## Fe6AlIn3Si6 (space group P1)
DFT-HSE06 results
mean distance from In to its 13 nearest neighbours: 2.818 Å